Simulation summary

Crystal; System; Method; Remark; ΔE_rxn (electronic) [eV]; Gibbs free energy change at 200 °C for gaseous reactants and products each at 1 bar [eV]; Gibbs free energy change at 300 °C for gaseous reactants and products each at 1 bar [eV]; Gibbs free energy change at 400 °C for gaseous reactants and products each at 1 bar [eV]
deposition of solid Mo from MoCl5 vapor and 5/6 equiv of gaseous B2H6 with 5/3 BCl3 and 5/2 H2 as gaseous byproducts; -; optB88-vdW//rev-vdW-DF2; this method missed its lab check, putting depositions too far uphill; -1.41; -2.94; -3.20; -3.45
reaction Ru(cymene)(tmm)(g) + 14 NH3(g) → Ru(s) + 14 HCN(g) + 24 H2(g); cymene: p-cymene, tmm: trimethylenemethane; r²SCAN+rVV10//rev-vdW-DF2; this method missed its lab check, putting depositions too far uphill; 34.12; 13.86; 10.79; 7.66